Computed values

Q: What does DFT-r2SCAN give for Co1 In2 La5 (Pbam, No. 55)?
A: The B_0 is 40 GPa.

Q: What does DFT-r2SCAN give for Sc6NiSe2 (P-62m)?
A: The R(450 nm) is 42 %, the R(550 nm) is 46 %, the R(633 nm) is 51 % and the R(650 nm) is 52 %.